Q: What does r2SCAN meta-GGA give for orthorhombic AsCoPdSb (space group #25) (-2.4% isotropic strain within the (001) plane)?
A: The atomic volume is 16.7 Å³ per atom.